## S on O's site near the interface of amorphous Al2O3 on monolayer MoS2, interface 1, depth 1.0 Å into a-Al<sub>2</sub>O<sub>3</sub>, 3 aluminum neighbors
HSE06+D3(BJ) results
remark: one site in one model; shallow levels aren't counted; includes a wider rearrangement of the stack
stable charge with the Fermi level at the VBM of monolayer MoS2: 2 e
stable charge with the Fermi level at the CBM of monolayer MoS2: 0.00 e